formula, symmetry, system, functional, remark, result
Sc2In2Al3N7, Cm, -1.5% biaxial strain in the (001) plane, PBEsol, "doubtful: the cells may differ in a second way, such as a distortion that only some of them made, so their differences needn't come from the stated change", hole effective mass (harmonic mean over directions) 0.723 m_e; strain energy E_s 4.374 meV/atom; ⟨σ_∥⟩ (tension positive) -1.957 GPa
Cs₂PbSnBr₆, Fm3̄m, -, r²SCAN, -, hole effective mass (harmonic mean over directions) 0.119 m_e
Li₂NbPO₆, R3, -, r²SCAN, doubtful, hole effective mass (harmonic mean over directions) 3.140 m_e
ordered Sn₀.₇₅Ge₀.₂₅O₂, P2, -, rSCAN, doubtful, hole effective mass (harmonic mean over directions) 2.377 m_e
Rb2K3Cl5, C2/m, +2% biaxial strain in the (001) plane, PBEsol, doubtful, hole effective mass (harmonic mean over directions) 1.383 m_e
silver(I) perrhenate (AgReO₄), I4₁/a, -, PBEsol, doubtful, hole effective mass (harmonic mean over directions) 2.136 m_e
Cs₂PbGeI₆, P4/mmm, -, AM05, -, hole effective mass (harmonic mean over directions) 0.107 m_e
MgHfSi₂O₇, C2, biaxially strained by +1.2% in the (010) plane, PBE, doubtful, hole effective mass (harmonic mean over directions) 2.517 m_e